PBE gives the (010) surface of CaCdZn [Ima2] (8.0 Å film) a mean nearest-neighbor separation of 2.861 Å, a height difference between the highest and lowest nuclei in the film of 6.964 Å and a shortest nearest-neighbor distance of 2.663 Å.
rev-vdW-DF2 predicts that an atomically thin sheet of CdMnCl4 [C2/m] (1 layer) has a mean nearest-neighbor separation of 2.559 Å, a vertical height h between the lowest and highest atoms of 2.889 Å, a cell length a of 3.744 Å and a b lattice parameter of 6.522 Å.
PBE gives the (10-10) surface of NbAl5 [P6322] (8.7 Å film) a mean nearest-neighbor separation of 2.731 Å, a height difference between the highest and lowest nuclei in the film of 7.132 Å and a shortest nearest-neighbor distance of 2.695 Å.
PBEsol predicts that the (010) surface of PtNiSi2 [Pmc21] (17.4 Å film) has a mean nearest-neighbor separation of 2.315 Å, a height difference between the highest and lowest nuclei in the film of 16.04 Å and a shortest nearest-neighbor distance of 2.260 Å.
PBE gives a (001)-oriented slab of MnO (about 11 Å thick, with Ni for the outermost Mn) a mean nearest-neighbor separation of 2.036 Å, a vertical height h between the lowest and highest atoms of 8.604 Å and a shortest interatomic distance between a substituted site and the remainder of the film of 2.225 Å.
PBE gives the (101) surface of L10 CoPt (10.9 Å film) a mean nearest-neighbor separation of 2.597 Å, a height difference between the highest and lowest nuclei in the film of 8.725 Å and a shortest nearest-neighbor distance of 2.553 Å.
PBE gives the (11-20) surface of CoCu [P-6m2] (8.7 Å film) a mean nearest-neighbor separation of 2.405 Å, a height difference between the highest and lowest nuclei in the film of 7.486 Å and a shortest nearest-neighbor distance of 2.310 Å.
PBEsol gives the (11-20) surface of Zn4SSeTe2 [P3m1] (8.2 Å film) a mean nearest-neighbor separation of 2.415 Å, a height difference between the highest and lowest nuclei in the film of 6.981 Å and a shortest nearest-neighbor distance of 2.239 Å.
LDA predicts that the (100) surface of Li2LuCl5 [I4/m] (12.1 Å film) has a mean nearest-neighbor separation of 2.340 Å, a height difference between the highest and lowest nuclei in the film of 11.43 Å and a shortest nearest-neighbor distance of 2.160 Å.
PBEsol gives the (110) surface of CdTe (11.5 Å film) a mean nearest-neighbor separation of 2.767 Å, a height difference between the highest and lowest nuclei in the film of 9.576 Å and a shortest nearest-neighbor distance of 2.746 Å.
PBE gives the (11-20) surface of Ga4AlSb5 [R3m] (8.8 Å film) a mean nearest-neighbor separation of 2.682 Å, a height difference between the highest and lowest nuclei in the film of 7.232 Å and a shortest nearest-neighbor distance of 2.669 Å.
PBEsol predicts that the (11-20) surface of TiNbCN [R3m] (7.7 Å film) has a mean nearest-neighbor separation of 2.060 Å, a height difference between the highest and lowest nuclei in the film of 6.170 Å and a shortest nearest-neighbor distance of 1.970 Å.